Calculated properties

B20 nickel monosilicide, substitutional Co impurity at the Ni site (CoNi), 1 in 16
functional: LAK
remark: doubtful: it includes the strain energy of another functional's geometry
substitution energy: -0.14 eV

SnGe5 (No. 4), substitutional Sb impurity at the Ge site (SbGe) (site 5 of 5), 1 in 20
functional: PET-OMat-S (machine-learned potential)
substitution energy: 0.02 eV